compound  symmetry  functional  remark  formation energy per atom [eV per atom]
Sc3RhAl3Sn2  P-62m, hexagonal  HSE  doubtful: it includes the strain energy of another functional's geometry  -0.83